Calculated properties

crystal; space group; case; method; remark; result
HfO2; Pca21; N on O's site next to Si on Hf's site, charge -1, at a 4-fold site of O, C1 symmetry; RPBE at r²SCAN's lattice; the structure may be metastable in r2SCAN; "mean Si–O distance (defect Si to 3 O neighbours) 1.707 angstrom; bond length r(N–Si) in the defect centre 1.779 angstrom"
hafnon (hafnium orthosilicate); -; Si_Hf–V_O complex, defect charge -1, C1 point symmetry; DFT (r2SCAN); -; "mean Si–O distance (defect Si to 3 O neighbours) 1.746 angstrom; net integrated spin magnetization 1 μB"